## Al₆Ca₅O₁₄ (space group Cmc2₁, no. 36)
r²SCAN results
CBM effective mass: 0.46 m_e

## C₁₁H₁₇NO₆ (space group P2₁, no. 4)
r2SCAN+rVV10 results
CBM effective mass: 47.00 m_e

## Fe₃Sr₃N₅ (space group P1̄, no. 2)
r²SCAN results
CBM effective mass: 5.80 m_e

## BiNiDy (space group F4̄3m, no. 216)
r²SCAN results
CBM effective mass: 0.60 m_e

## C₁₄H₁₄Br₂N₄Pb (space group P2/c, no. 13)
r2SCAN+rVV10 results
CBM effective mass: 21.00 m_e

## RuY₄Cl₄ (space group C2/c, no. 15)
r2SCAN+rVV10 results
CBM effective mass: 3.00 m_e

## V₂KIO₈ (space group C2/m, no. 12)
r²SCAN results
CBM effective mass: 1.10 m_e

## Th₂SbON (space group I4̄m2, no. 119)
r²SCAN results
CBM effective mass: 0.66 m_e

## C₁₀H₁₁NO₄ (space group P1̄, no. 2)
r2SCAN+rVV10 results
CBM effective mass: 19.00 m_e

## RuBaF₆ (space group P1̄, no. 2)
r²SCAN results
CBM effective mass: 7.00 m_e

## PaSc₃Cs₃Se₈ (space group R3̄m, no. 166)
r2SCAN+rVV10 results
CBM effective mass: 0.71 m_e

## Ac₃YRb₄O₈ (space group R3̄m, no. 166)
r²SCAN results
CBM effective mass: 0.43 m_e

## ScMnTlTe₃ (space group Cmcm, no. 63)
r2SCAN+rVV10 results
CBM effective mass: 2.00 m_e

## Ga4Sb2O9 (space group Pbam)
r²SCAN results
CBM effective mass: 0.69 m_e

## FePbRbBr₅ (space group C2/c, no. 15)
r2SCAN+U+rVV10 results
CBM effective mass: 11.00 m_e

## Mg₃Cs₂GeAs₄ (space group C222, no. 21)
r2SCAN+rVV10 results
CBM effective mass: 0.46 m_e

## Mn₂NiTe₂ (space group Ibam, no. 72)
r2SCAN+rVV10 results
CBM effective mass: 1.80 m_e

## CrPb₃O₆ (space group Cmc2₁, no. 36)
r2SCAN+rVV10 results
CBM effective mass: 1.90 m_e

## CsCaN₃O₆ (space group R3, no. 146)
r²SCAN results
CBM effective mass: 6.50 m_e

## Bi₄RuCl₂ (space group I4/m, no. 87)
r2SCAN+rVV10 results
CBM effective mass: 0.78 m_e

## MgZnSnSe4 (space group I-4)
r2SCAN+rVV10 results
CBM effective mass: 0.23 m_e

## CdHgS₂ (space group P3m1, no. 156)
r2SCAN+rVV10 results
CBM effective mass: 0.09 m_e

## Ba8P4OF2 (space group I4/mmm)
r2SCAN+rVV10 results
CBM effective mass: 0.58 m_e

## PmCsSiO₄ (space group P2₁/m, no. 11)
r²SCAN results
CBM effective mass: 0.55 m_e